When the (001) surface of CuInPb2 in I4/mcm (slab: large) is calculated with RPBE, the E_ads(H) from RPBE is 0.66 eV.
We ran RPBE on the (001) tetragonal intermetallic Ta2MoHg surface in P4/nmm, tetragonal and found that its E_ads(H) from RPBE is 0.32 eV, its ΔE_ads(OH) at the RPBE level is 0.65 eV and its H adsorption energy minus OH adsorption energy (RPBE) is -0.33 eV.
When the (001) surface of TiCuGe in I4/mmm (slab: large) is calculated with RPBE, the E_ads(H) from RPBE is 0.12 eV.
We ran RPBE on monoclinic titanium niobium carbide (Ti5NbC6) in C2/m, monoclinic and found that its E_ads(H) from RPBE is -0.26 eV.
We ran RPBE on the (10-14) surface of ScTiN2 in R-3m (slab: large) and found that its E_ads(H) from RPBE is 0.57 eV.
When the (11-21) face of hexagonal thulium silver germanide (TmAgGe) in P-62m, hexagonal is calculated with RPBE, the E_ads(H) from RPBE is -0.51 eV, the E_ads(S) from RPBE is -2.05 eV and the difference in energy of adsorption (H minus S) at the GGA-RPBE level is 1.53 eV.
When the (001) face of tetragonal cesium cobalt nickel nitride (CsCo8Ni12N4) in P4/mmm, tetragonal is calculated with RPBE, the E_ads(H) from RPBE is 0.01 eV.
When the (0001) face of rhombohedral bismuth niobium sulfide (BiNb2S4) in R-3m, rhombohedral is calculated with RPBE, the E_ads(H) from RPBE is 0.18 eV.
We ran RPBE on the (0001) face of rhombohedral palladium niobium molybdenum nitride (Pd2Nb5Mo2N6) in R3m, rhombohedral and found that its E_ads(H) from RPBE is -0.20 eV.
When the (100) face of monoclinic potassium indium oxide (K4In2O5) in P21/c, monoclinic is calculated with RPBE (remark: relaxed again to a b axis 8% longer than its try's), the E_ads(H) from RPBE is -0.57 eV.
When the (001) surface of Ni2Pd6CuAu3Al6 in Cm (slab: large) is calculated with RPBE, the E_ads(H) from RPBE is 0.17 eV, the E_ads(O) from RPBE is 2.11 eV and the difference in energy of adsorption (H minus O) at the GGA-RPBE level is -1.94 eV.
When monoclinic thallium copper palladium sulfide (TlCu6Pd25S14) in Pm, monoclinic is calculated with RPBE (remark: −0.32 eV and −0.06 eV on other faces), the E_ads(H) from RPBE is -0.38 eV.
We ran RPBE on the (10-10) surface of MnCoAs2 in P-3m1 (slab: large) and found that its E_ads(H) from RPBE is -0.21 eV, its E_ads(S) from RPBE is -0.43 eV and its difference in energy of adsorption (H minus S) at the GGA-RPBE level is 0.22 eV.
We ran RPBE on the (001) face of triclinic palladium rhodium telluride (Pd30Rh6Te23) in P1, triclinic and found that its E_ads(H) from RPBE is -0.33 eV.
When the (10-14) surface of MgHfZr4N6 in R-3m is calculated with RPBE, the E_ads(H) from RPBE is -0.85 eV.
We ran RPBE on the (001) face of tetragonal molybdenum manganese antimonide (MoMn7Sb4) in P4mm, tetragonal (slab: large) and found that its E_ads(H) from RPBE is -0.05 eV, its E_ads(N) from RPBE is 1.47 eV and its difference in energy of adsorption (H minus N) at the GGA-RPBE level is -1.52 eV.
We ran RPBE on the (10-10) hexagonal intermetallic TiCuSn surface in P63mc, hexagonal (slab: large) and found that its E_ads(H) from RPBE is -0.62 eV.
We ran RPBE on the (100) skutterudite-type FeAs3 surface (slab: large) and found that its E_ads(H) from RPBE is 0.11 eV, its E_ads(Cl) from RPBE is -0.21 eV and its difference in energy of adsorption (H minus Cl) at the GGA-RPBE level is 0.32 eV.
We ran RPBE on the (011) face of monoclinic barium lanthanum rhenium oxide (Ba2LaReO6) in C2/m, monoclinic (remark: relaxed again into space group P-1) and found that its E_ads(H) from RPBE is -0.44 eV.
We ran RPBE on the (001) surface of YbPtGaAl in Pnma and found that its E_ads(H) from RPBE is -0.42 eV.
We ran RPBE on the (102) surface of chalcopyrite TlCuS2 in I-42d and found that its E_ads(H) from RPBE is -0.42 eV.
We ran RPBE on the (111) cubic intermetallic LiCoAl2 surface in Fm-3m, cubic and found that its E_ads(H) from RPBE is -0.43 eV.
When the (112) face of tetragonal calcium palladium arsenide (CaPdAs) in I41md, tetragonal is calculated with RPBE, the E_ads(H) from RPBE is 0.02 eV.
We ran RPBE on the (110) surface of Ni2ZnGe in Fm-3m and found that its E_ads(H) from RPBE is -0.21 eV, its E_ads(S) from RPBE is -1.16 eV and its difference in energy of adsorption (H minus S) at the GGA-RPBE level is 0.95 eV.